{"compound": "Al3PtPd3Ge", "space_group": "R3", "method": "r2SCAN", "principal component of the electric field gradient at the platinum site [×10²¹ V/m²]": 1.76, "(V_xx − V_yy)/V_zz at the Pt site": 0.00}
{"compound": "PtPd4Sr2Sb3", "space_group": "P-4m2", "method": "r2SCAN", "principal component of the electric field gradient at the platinum site [×10²¹ V/m²]": 3.10, "(V_xx − V_yy)/V_zz at the Pt site": 0.00}
{"compound": "C12H8Br2HgN4", "space_group": "P-1", "method": "r²SCAN+rVV10", "principal component of the electric field gradient at the mercury site [×10²¹ V/m²]": -35.3, "(V_xx − V_yy)/V_zz at the Hg site": 0.14, "abs(C_Q) for Hg [MHz]": 330, "highest NQR transition frequency for Hg [MHz]": 166}
{"compound": "La2NiAu", "space_group": "Pmc21", "method": "r2SCAN", "principal component of the electric field gradient at the gold site [×10²¹ V/m²]": -22.2, "(V_xx − V_yy)/V_zz at the Au site": 0.72}
{"compound": "Bi2Sn3AuCa3", "space_group": "P-62m", "method": "r²SCAN+rVV10", "principal component of the electric field gradient at the gold site [×10²¹ V/m²]": -6.16, "(V_xx − V_yy)/V_zz at the Au site": 0.00}
{"compound": "IrCo2Fe", "space_group": "P4/mmm", "method": "r2SCAN", "principal component of the electric field gradient at the iridium site [×10²¹ V/m²]": -0.54, "(V_xx − V_yy)/V_zz at the Ir site": 0.00, "abs(C_Q) for Ir [MHz]": 10.6, "highest NQR transition frequency for Ir [MHz]": 5.29}
{"compound": "V4AuZnC2", "space_group": "P-6m2", "method": "r2SCAN", "principal component of the electric field gradient at the carbon site [×10²¹ V/m²]": 0.11}
{"compound": "LaIrCN", "space_group": "P4/nmm", "method": "r2SCAN", "principal component of the electric field gradient at the iridium site [×10²¹ V/m²]": 12.9, "(V_xx − V_yy)/V_zz at the Ir site": 0.00}